Crystal, Space group, Case, Theory, Remark, Result
bare (111)-oriented rhodium surface, -, "surface Rh atom (bonded to 9 Rh, and to Cl and Si of the adsorbate; 0.1 Å above the adsorbate-free surface's top heavy atom) beside reacted SiH2Cl2 (split into Cl2Si (on Rh) and 2 × H (on Rh)), at a coverage of 1.01/nm²", r2SCAN+rVV10, other products may be lower, length of the shortest rhodium–rhodium bond 2.65 Å; maximum Rh–Rh bond length 2.74 Å; surface–adsorbate Rh–Cl bond length 2.52 Å; surface–adsorbate Rh–Si bond length 2.74 Å
cubic nickel disilicide, Fm-3m, "native silicon interstitial (Si_i), with one Ni atom displaced off-site", RPBE + defect scattering theory, "not checked against measurements; the real crystal may never be dilute in its defects; less reliable, as a host atom has left its site; another form may be the real one", Δρ0/c in the dilute limit 22.6 μΩ cm per at.%
amorphous In-Ga oxide (In:Ga = 1:1), -, "Ga atom (bonded to 4 O; 2.99 Å from the defect) at an O vacancy holding one H (charge +1; as H on metal; the missing O was bonded to 3 In and 1 Ga; nearest metals Ga at 1.8 Å, In at 2.3 Å, In at 2.4 Å, Ga at 3.2 Å and In at 3.3 Å)", r²SCAN, "not checked against measurements; a learned potential made the glass; without the cell's charged background, about 0.2 eV higher per unit of positive charge; with the core hole its sign may differ", "initial-state chemical shift of the Ga 1s binding energy from its mean in the defect-free film 0.02 eV; Ga 1s binding energy shift in the initial-state approximation, relative to the same atom without the defect -0.19 eV"
anatase TiO2 co-doped with 2 La and 1 W on Ti sites per 8 formula units, -, "most stable configuration found, fully relaxed cell, P1 symmetry, ideal anatase axes with a ≤ b", PBEsol on r2SCAN+rVV10 geometries, not checked against measurements; the anatase cell is probably only metastable; the anatase cell is partly reconstructed, site-averaged aa component of the Ti Born effective charge tensor 5.81 e; ⟨Z*bb⟩ of Ti 5.58 e; site-averaged BEC of Ti along c 4.51 e; site-averaged aa component of the La Born effective charge tensor 4.43 e; ⟨Z*bb⟩ of La 4.97 e; site-averaged BEC of La along c 4.88 e